Simulation summary

According to PBE0-D3(BJ), the gas-phase reaction InMe2F → InMe2 + F has a In-F distance to the leaving ligand in the reactant of 1.982 Å, a total Wiberg-Mayer bond order to the leaving ligand of 0.59, a relaxed force constant of the bond that breaks of 281 N/m, a Bader charge on the leaving ligand in the reactant of -0.77 e and an electronic dissociation energy to unrelaxed fragments of 520 kJ/mol.